When Au1 Cu1 Hg1 S4 Sn1 (I-4) is calculated with r²SCAN, the D_calc is 6.467 g/cm³, the mean nearest-neighbour (NN) spacing is 2.372 angstrom, the lattice parameter a is 5.728 angstrom, the cell parameter along the c axis is 11.08 angstrom and the average distance from the Sn site to its 4 nearest neighbors is 2.449 angstrom.
We ran HSE06 on ordered AlTa0.5Nb0.5O4 (Imm2) and found that its D_calc is 6.145 g/cm³, its mean nearest-neighbour (NN) spacing is 1.894 angstrom, its lattice parameter a is 6.457 angstrom, its lattice constant b is 6.468 angstrom, its cell parameter along the c axis is 5.899 angstrom and its avg. distance from Nb to its 6 NNs is 1.977 angstrom.
We ran PBEsol on Sr2Ir3Ge (R-3m) and found that its D_calc is 12.25 g/cm³, its mean nearest-neighbour (NN) spacing is 2.775 angstrom, its lattice parameter a is 5.569 angstrom, its cell parameter along the c axis is 12.48 angstrom and its average distance from the Ir site to its 12 nearest neighbors is 2.940 angstrom.
We ran r²SCAN on intermetallic Ta4Pt (R-3m) and found that its D_calc is 17.61 g/cm³, its mean nearest-neighbour (NN) spacing is 2.784 angstrom, its lattice parameter a is 4.622 angstrom, its cell parameter along the c axis is 14.05 angstrom and its average distance from the Ta site to its 14 nearest neighbors is 3.010 angstrom.
We ran r²SCAN on Cd3Hg3S4Se2 (P3m1) and found that its D_calc is 6.314 g/cm³, its mean nearest-neighbour (NN) spacing is 2.584 angstrom, its lattice parameter a is 4.237 angstrom, its cell parameter along the c axis is 20.72 angstrom and its average distance from the Hg site to its 4 nearest neighbors is 2.618 angstrom.
When strontium aluminum silicide (SrAlSi) (P4/nmm) is calculated with r²SCAN, the D_calc is 3.283 g/cm³, the mean nearest-neighbour (NN) spacing is 2.805 angstrom, the lattice parameter a is 4.273 angstrom, the cell parameter along the c axis is 7.907 angstrom and the average distance from the Sr site to its 9 nearest neighbors is 3.367 angstrom.
We ran r²SCAN on Al3 As2 Ga3 P4 (Pmm2) and found that its D_calc is 3.685 g/cm³, its mean nearest-neighbour (NN) spacing is 2.380 angstrom, its lattice parameter a is 3.913 angstrom, its lattice constant b is 11.74 angstrom, its cell parameter along the c axis is 5.530 angstrom and its average distance from the As site to its 4 nearest neighbors is 2.442 angstrom.
We ran r²SCAN on intermetallic Mg2CdSc6Zn3 (Cmmm) and found that its D_calc is 4.221 g/cm³, its mean nearest-neighbour (NN) spacing is 2.934 angstrom, its lattice parameter a is 4.785 angstrom, its lattice constant b is 14.35 angstrom, its cell parameter along the c axis is 7.184 angstrom and its avg. distance from Mg to its 14 NNs is 3.254 angstrom.
When cubic aluminum arsenide ((110) biaxial strain, ε = +1.5%) is calculated with r²SCAN, the D_calc is 3.618 g/cm³, the mean nearest-neighbour (NN) spacing is 2.468 angstrom, the shortest Al nearest-neighbour distance is 2.468 angstrom, the maximum first-shell Al–neighbour separation r_max is 2.486 angstrom and the relative change in the (110) interplanar spacing is -0.807 %. In the lab, unstrained AlAs (zincblende, F-43m) shows a density of 3.76 g/cm³.
When Ag2 Ba2 H2 Se1 Te1 (P4mm) is calculated with HSE06, the D_calc is 6.139 g/cm³, the mean nearest-neighbour (NN) spacing is 2.745 angstrom, the lattice parameter a is 4.492 angstrom, the cell parameter along the c axis is 9.370 angstrom and the average distance from the H site to its 4 nearest neighbors is 2.670 angstrom.
We ran r²SCAN on Cd7Se5Te2 (R-3m) and found that its D_calc is 6.987 g/cm³, its mean nearest-neighbour (NN) spacing is 2.878 angstrom, its lattice parameter a is 4.091 angstrom, its cell parameter along the c axis is 70.70 angstrom and its average distance from the Cd site to its 6 nearest neighbors is 2.902 angstrom.
When magnesium iridium nickel carbide (MgIrNi2C) (P4/mmm) is calculated with r²SCAN, the D_calc is 9.759 g/cm³, the mean nearest-neighbour (NN) spacing is 2.098 angstrom, the lattice parameter a is 3.857 angstrom, the cell parameter along the c axis is 3.956 angstrom and the average distance from the Ir site to its 2 nearest neighbors is 1.978 angstrom.
When intermetallic Ti4WNi3 (P4/mmm) is calculated with r²SCAN, the D_calc is 8.161 g/cm³, the mean nearest-neighbour (NN) spacing is 2.615 angstrom, the lattice parameter a is 3.113 angstrom, the cell parameter along the c axis is 11.58 angstrom and the average distance from the Ni site to its 14 nearest neighbors is 2.792 angstrom.
When B2 K1 Nb1 O6 (R-3) is calculated with r²SCAN, the D_calc is 3.308 g/cm³, the mean nearest-neighbour (NN) spacing is 1.574 angstrom, the lattice parameter a is 5.072 angstrom, the cell parameter along the c axis is 16.87 angstrom and the average distance from the Nb site to its 6 nearest neighbors is 1.975 angstrom.
We ran PBEsol on intermetallic Nb2Cr3Co (R-3m) and found that its D_calc is 8.437 g/cm³, its mean nearest-neighbour (NN) spacing is 2.515 angstrom, its lattice parameter a is 4.723 angstrom, its cell parameter along the c axis is 12.25 angstrom and its average distance from the Cr site to its 6 nearest neighbors is 2.393 angstrom.
When Ge3 S8 V1 (Immm) is calculated with r²SCAN (remark: not the ground state; doubtful), the D_calc is 3.760 g/cm³, the mean nearest-neighbour (NN) spacing is 2.315 angstrom, the lattice parameter a is 7.017 angstrom, the lattice constant b is 8.122 angstrom, the cell parameter along the c axis is 8.142 angstrom and the avg. distance from V to its 6 NNs is 2.344 angstrom.
When ordered Mg0.75Hg0.25Te (P-43m) (uniaxially strained by +1.5% along [001]) is calculated with HSE06, the D_calc is 4.753 g/cm³, the mean nearest-neighbour (NN) spacing is 2.806 angstrom, the shortest Te nearest-neighbour distance is 2.799 angstrom, the maximum first-shell Te–neighbour separation r_max is 2.850 angstrom and the strain averaged over the two transverse directions is -0.587 %.
We ran r²SCAN+D3(BJ) on Td-WSe2 (Pmn21) and found that its D_calc is 8.942 g/cm³, its mean nearest-neighbour (NN) spacing is 2.540 angstrom, its lattice parameter a is 3.302 angstrom, its lattice constant b is 5.906 angstrom, its cell parameter along the c axis is 13.02 angstrom and its min. NN distance for W is 2.509 angstrom. Experimentally, WSe2 (hexagonal, P63/mmc) has a density of 9.2 g/cm³ (298 K).
When yttrium scandium indium nitride (YSc2InN4) (P-42m) is calculated with r²SCAN, the D_calc is 4.647 g/cm³, the mean nearest-neighbour (NN) spacing is 2.140 angstrom, the lattice parameter a is 4.977 angstrom, the cell parameter along the c axis is 5.043 angstrom, the avg. distance from Sc to its 4 NNs is 2.114 angstrom and the avg. distance from In to its 4 NNs is 2.196 angstrom.
When Cd2 Hg1 S2 Te1 (P3m1) is calculated with r²SCAN, the D_calc is 5.965 g/cm³, the mean nearest-neighbour (NN) spacing is 2.589 angstrom, the lattice parameter a is 4.325 angstrom, the cell parameter along the c axis is 10.61 angstrom and the average distance from the Hg site to its 4 nearest neighbors is 2.669 angstrom.
We ran r²SCAN on ordered In0.4Al0.6As0.2P0.8 (R3m) and found that its D_calc is 3.677 g/cm³, its mean nearest-neighbour (NN) spacing is 2.408 angstrom, its lattice parameter a is 4.021 angstrom, its cell parameter along the c axis is 49.29 angstrom and its average distance from the P site to its 4 nearest neighbors is 2.455 angstrom.
We ran PBEsol on Dy2Pt2BiSb (P-4m2) and found that its D_calc is 12.08 g/cm³, its mean nearest-neighbour (NN) spacing is 2.847 angstrom, its avg. distance from Sb to its 4 NNs is 2.822 angstrom and its avg. distance from Bi to its 4 NNs is 2.895 angstrom.
We ran r²SCAN on ordered Zn0.25Hg0.75Te (P-43m) and found that its D_calc is 7.268 g/cm³, its mean nearest-neighbour (NN) spacing is 2.734 angstrom, its lattice parameter a is 6.456 angstrom and its average distance from the Zn site to its 4 nearest neighbors is 2.670 angstrom.
When aluminum antimonide (P4_2/mnm) is calculated with HSE06, the D_calc is 3.998 g/cm³, the mean nearest-neighbour (NN) spacing is 2.659 angstrom, the lattice parameter a is 7.516 angstrom, the cell parameter along the c axis is 4.375 angstrom and the average distance from the Sb site to its 4 nearest neighbors is 2.675 angstrom. When AlSb (cubic, F-43m) is measured, the density is 4.26 g/cm³ (298 K).
When ordered Zr0.25Ti0.25Hf0.5O2 (Immm) is calculated with r²SCAN, the D_calc is 7.146 g/cm³, the mean nearest-neighbour (NN) spacing is 2.017 angstrom, the lattice parameter a is 6.334 angstrom, the lattice constant b is 6.763 angstrom, the cell parameter along the c axis is 6.770 angstrom and the average distance from the Hf site to its 6 nearest neighbors is 2.082 angstrom.
When ordered Cd0.75Zn0.25Se (P3m1) is calculated with r²SCAN, the D_calc is 5.464 g/cm³, the mean nearest-neighbour (NN) spacing is 2.578 angstrom, the lattice parameter a is 4.244 angstrom, the cell parameter along the c axis is 14.00 angstrom and the average distance from the Se site to its 4 nearest neighbors is 2.609 angstrom.
When ordered In0.25Al0.75As0.25Sb0.75 (R3m) is calculated with r²SCAN, the D_calc is 4.525 g/cm³, the mean nearest-neighbour (NN) spacing is 2.615 angstrom, the lattice parameter a is 4.357 angstrom, the cell parameter along the c axis is 42.59 angstrom and the average distance from the As site to its 4 nearest neighbors is 2.611 angstrom.
We ran r²SCAN on ordered In0.25Ga0.75Sb0.75As0.25 (Pmm2) and found that its D_calc is 5.527 g/cm³, its mean nearest-neighbour (NN) spacing is 2.600 angstrom, its lattice parameter a is 4.325 angstrom, its lattice constant b is 8.686 angstrom, its cell parameter along the c axis is 6.112 angstrom and its avg. distance from As to its 4 NNs is 2.525 angstrom.
We ran r²SCAN on Cu2 In2 Pd1 Pt1 Zr2 (P-4m2) and found that its D_calc is 10.16 g/cm³, its mean nearest-neighbour (NN) spacing is 2.799 angstrom, its lattice parameter a is 4.584 angstrom, its cell parameter along the c axis is 6.543 angstrom and its average distance from the Pt site to its 8 nearest neighbors is 2.819 angstrom.
When Ga1 La1 O1 S2 (Pca2_1) is calculated with HSE06, the D_calc is 4.742 g/cm³, the mean nearest-neighbour (NN) spacing is 2.285 angstrom, the lattice parameter a is 5.893 angstrom, the lattice constant b is 11.77 angstrom, the cell parameter along the c axis is 5.829 angstrom and the avg. 1NN shell distance (S site) is 2.281 angstrom.
We ran HSE06 on Be1 Mg3 S1 Te3 (R3m) and found that its D_calc is 3.722 g/cm³, its mean nearest-neighbour (NN) spacing is 2.421 angstrom, its lattice parameter a is 8.627 angstrom, its cell parameter along the c axis is 10.32 angstrom and its average distance from the Mg site to its 4 nearest neighbors is 2.705 angstrom.
We ran r²SCAN on barium zirconium tin oxide (Ba3ZrSn2O9) (P-3m1) and found that its D_calc is 6.828 g/cm³, its mean nearest-neighbour (NN) spacing is 2.240 angstrom, its lattice parameter a is 5.875 angstrom, its cell parameter along the c axis is 7.197 angstrom and its average distance from the Zr site to its 6 nearest neighbors is 2.093 angstrom.